DFT-r2SCAN run on cubic niobium aluminum antimonide Nb6AlSb (Pm-3), (100)-oriented surface finished: surface energy σ = 2.08 J/m²